Simulation summary

DFT-r2SCAN predicts that Ta3V4Sn3C5 (space group R3m) has a maximum magnetic moment on an individual atom of 0.66 μB, a magnetization of 0.00 T, a spin polarization ratio at the Fermi energy (absolute value) of 0.00 % and a lowest energy among non-FM spin configurations, referenced to FM of -14 meV per magnetic atom.